Computed values

crystal	space group	system	functional	remark	result	experiment
NaCuMn2Se3 (111)	Cmcm, no. 63	-	r2SCAN	-	surface energy 0.41 J/m^2	-
Ba2FeCrO5	Ima2, no. 46	-	r²SCAN+U	-	mean atomic volume 15.6 Å³/atom	-
CuSbSe2	Pm, no. 6	-	r²SCAN+rVV10	-	net magnetic moment μ 0.00 μB per atom	-
Ba2CrRuO6	P63mc, no. 186	-	r2SCAN	-	mean atomic volume 13.2 Å³/atom	-
Bi4Te5	P-3m1, no. 164	-	r²SCAN+rVV10	-	mean atomic volume 35.0 Å³/atom	-
Mg4NiMn3O8	R-3m	(01-12) surface	r²SCAN+U	-	surface energy 0.94 J/m^2	-
MgOs2O6	Pnn2	(102) surface	r2SCAN	-	surface energy 1.25 J/m^2	-
HfCoRhSn	F-43m, no. 216	-	r2SCAN	-	maximum local magnetic moment 1.65 Bohr magnetons; magnetisation μ0M 0.36 T; absolute DOS spin polarization at EF 100 %; FM stabilisation energy against the most favourable competing order 21 meV per magnetic atom	-
MnCoSi	P-62m	-	r2SCAN	-	net magnetic moment μ 1.43 μB per atom	-
cristobalite-type BAsO4	-	-	the RPA on formation and cohesion (on r²SCAN's orbitals)	from grey As	compound formation energy from RPA total energies -1.91 eV per atom	-
Ta12W12Os5Au3	Im-3, no. 204	-	r2SCAN	-	bulk modulus K 274 GPa	-
FeAgAl2	P4/mmm	-	r2SCAN	-	net magnetic moment μ 0.00 μB per atom	-
Ni2WO4(O2)	Pbcn	-	r²SCAN+U	-	maximum local magnetic moment 1.69 Bohr magnetons; magnetisation μ0M 0.00 T; FM stabilisation energy against the most favourable competing order -10 meV per magnetic atom	-
ScFeC2	P63/mmc, no. 194	double counting: fixed, bands: pbesol, kelvin: 600	PBEsol+DMFT at 600 K with a fixed double counting	-	share of the density of states projected onto magnetic ions at the poorer gap edge in dynamical mean-field theory (0 if there is no gap or a wide band sets it) 0.00 %	-
VRu2B	P-1, no. 2	-	r2SCAN	-	density 9.59 g/cm³; energy relative to the most stable decomposition products 99 meV per atom; atomization energy per atom 6.22 eV per atom; density of states at the Fermi level 0.59 per eV per atom	-
Ge2TcO6	P-31m	start: HSE06	DFT (HSE06)	-	bandgap of the HSE06 calculation used as input to G0W0 2.75 eV	-
o-HfO2	Pca21, no. 29	-	HSE06	-	calculated electronic band gap 6.08 eV	HfO2 (phase not stated): band gap 5.8 eV (approximate)
Sc4MoN4	I4/mmm	-	r2SCAN	-	heat of formation -1.38 eV per atom	-
Ti2MoMn	Fm-3m	-	r2SCAN	-	maximum local magnetic moment 3.36 Bohr magnetons; magnetisation μ0M 0.00 T; absolute DOS spin polarization at EF 0.00 %; FM stabilisation energy against the most favourable competing order -106 meV per magnetic atom	-
Li9MnFe6(PO4)8	Pm, no. 6	-	r²SCAN+U	-	density 3.48 g/cm³; energy relative to the most stable decomposition products 8 meV per atom	-
CaFeRuO4	P21/c, no. 14	-	r²SCAN+U	-	net magnetic moment μ 0.00 μB per atom	-
Ti11MnO4	P63/mmc	-	r2SCAN	-	heat of formation -1.42 eV per atom	-
MnSc2HfSe6	R3, no. 146	-	r²SCAN+rVV10	-	density 5.54 g/cm³; energy relative to the most stable decomposition products 45 meV per atom; atomization energy per atom 5.07 eV per atom	-
TiMo2In	P4mm, no. 99	-	r2SCAN	-	net magnetic moment μ 0.00 μB per atom	-
WNF	P-3	-	r2SCAN	the magnetic order is undecided	maximum local magnetic moment 0.33 Bohr magnetons; magnetisation μ0M 0.01 T; absolute DOS spin polarization at EF 44 %; FM stabilisation energy against the most favourable competing order 0.0 meV per magnetic atom	-
ScFePt2	I4/mmm	-	r2SCAN	-	mean atomic volume 15.5 Å³/atom	-
TiSi2N4	Pnma	-	r2SCAN	-	heat of formation -1.26 eV per atom	-
MgBeC	P4/nmm, no. 129	-	r2SCAN	-	density 2.77 g/cm³; energy relative to the most stable decomposition products 185 meV per atom; atomization energy per atom 4.33 eV per atom	-
Cu2PtSi	I4/mcm, no. 140	-	r2SCAN	-	net magnetic moment μ 0.00 μB per atom	-
Ba3Sr4La3Gd3NiTe12	P1, no. 1	-	r2SCAN	-	density 5.68 g/cm³; energy relative to the most stable decomposition products 66 meV per atom; atomization energy per atom 4.40 eV per atom; density of states at the Fermi level 0.25 per eV per atom	-
SrCa2BiN	P4/mmm, no. 123	-	r2SCAN	-	calculated electronic band gap 0.51 eV	-
Ni2Pd3Au	Amm2	-	r2SCAN	-	density 12.43 g/cm³; energy relative to the most stable decomposition products 23 meV per atom; atomization energy per atom 4.20 eV per atom; density of states at the Fermi level 0.59 per eV per atom	-